Computed values

## Ru4Pt2CoNiAl8 in No. 139
DFT (LDA) results
N(E) within ~0.4 eV of EF: 0.401 states/eV per atom
spin polarisation near the Fermi level: -2.59 %
maximum atom-resolved spin moment: 0.341 Bohr magnetons

## ordered MoSe0.5Te1.5, neutral tellurium vacancy (V_Te) (site 1 of 3) in a sheet, 36-atom supercell, elemental reference states
DFT (r2SCAN) results
formation enthalpy: 2.53 eV

## ordered AgTe0.5S1.5 in No. 9
hybrid DFT (HSE06) results
formation enthalpy: -0.09 eV atom⁻¹

## SnPbS2 in Pmmm
DFT-PBEsol results
unit-cell edge length a: 4.104 Å
lattice constant b: 5.818 Å
unit-cell edge length c: 12.34 Å

## La5AgPb3 in P63/mcm, Sr substituting for La (14-fold site), 1 in 20
r2SCAN+SOC results
remark: doubtful: it includes the strain energy of another functional's geometry
substitution energy: 0.07 eV

## Hf2Mo3Ge4 (hafnium molybdenum germanide) in No. 14
DFT-PBEsol results
K0: 187 GPa

## AgMnO2 (silver manganese oxide) in No. 12, (100) surface plane, 10.7-Å-thick slab
vdW-DF-C09 results
remark: not the ground state
electron affinity: 4.50 eV

## In-Au compound In3Au in No. 225
WC results
remark: doubtful: the cell and its end members may not have kept one structure
enthalpy of mixing ΔH_mix with respect to pure Im-3m gold and Im-3m indium: -6.943 meV per atom

## Föppl-structure LiO, beryllium atom occupying a lithium lattice site (Be_Li) (site 2 of 2), 1/16 substitution
GAM results
substitution energy: -0.49 eV

## HgCoC4N4Se4 in No. 1, sulfur atom occupying a nitrogen lattice site (S_N), 1/8 substitution
DFT (r2SCAN) results
unit-cell edge length a: 4.921 Å
lattice constant b: 8.550 Å
unit-cell edge length c: 8.342 Å
⟨dNN⟩ at the dopant site: 1.571 Å
relative change in volume per atom: 3.880 %

## ZrMoO4 (zirconium molybdenum oxide) in No. 141
DFT (r2SCAN) results
directionally averaged hole effective mass (harmonic mean): 2.079 mₑ
maximum atom-resolved spin moment: 1.445 Bohr magnetons

## SrPdAuSi2 (strontium palladium gold silicide) in No. 119, (100) surface plane, 8.7-Å-thick slab
DFT (LDA) results
remark: doubtful: it includes the strain energy of another functional's geometry
surface energy γ: 1.17 J/m2